Task: estimate the r²SCAN+rVV10 result for the reaction [C4H10O3Si]H* + MoO2Cl2 → [C4H10O3Si]MoO2Cl* + HCl at a full inhibitor layer of butyltrihydroxysilane (bound by Si(nBu)(OH)3 + OH* → SiC4H11O3* + H2O; 3.6 per nm²) on amorphous Al2O3 with 7.2 OH per 100 Å² of surface (1.11 nm² cell) (remark: an unconfirmed saddle; one patch of a glass that a learned potential made; the slab has a lower form).
Answer: atoms-in-molecules (AIM) charge of the reacting O atom at the transition state -1.40 e, atoms-in-molecules (AIM) charge of the reacting H atom at the transition state 0.51 e, atoms-in-molecules (AIM) charge of the reacting Mo atom at the transition state 2.55 e and atoms-in-molecules (AIM) charge of the reacting Cl atom at the transition state -0.52 e

Task: estimate the r²SCAN+rVV10 result for the reaction O-H* + HfCp(NMe2)3 → O-Hf(C5H5)(NMe2)2* + HNMe2 (HfCp(NMe2)3 = (cyclopentadienyl)tris(dimethylamido)hafnium) at a full inhibitor layer of methanesulfonic acid (bound by MeSO3H + OH* → CH3SO3* + H2O; 3.4 per nm²), less one molecule per cell, on amorphous SiO2 with 4.1 OH per 100 Å² of surface (1.45 nm² cell) (remark: an unconfirmed saddle; one patch of a glass that a learned potential made; the slab has a lower form).
Answer: atoms-in-molecules (AIM) charge of the reacting O atom at the transition state -1.59 e, atoms-in-molecules (AIM) charge of the reacting H atom at the transition state 0.40 e, atoms-in-molecules (AIM) charge of the reacting Hf atom at the transition state 2.43 e and atoms-in-molecules (AIM) charge of the reacting N atom at the transition state -1.13 e

Q: What does r²SCAN+rVV10 give for the reaction HfCl4 → HfCl3* + Cl* at a full inhibitor layer of ethanethiol (bound by EtSH + OH* → C2H5S* + H2O; 3.3 per nm²) on amorphous HfO2 with 6.7 OH per 100 Å² of surface (1.19 nm² cell) (remark: one patch of a glass that a learned potential made)?
A: The atoms-in-molecules (AIM) charge of the reacting O atom at the transition state is -1.31 e and the atoms-in-molecules (AIM) charge of the reacting Cl atom at the transition state is -0.70 e.